Calculated properties

At the r²SCAN+rVV10 with HSE06 band edges level, substitutional O on the Se site in Na3SiSe4 (P2_1/c, No. 14) (site 4e, (x, y, z) = (0.34, 0.23, 0.44), μ limit with the lowest defect E_form) (remark: further charges may be stable) shows a formation energy (charge 0, Fermi level at VBM) of 1.39 eV.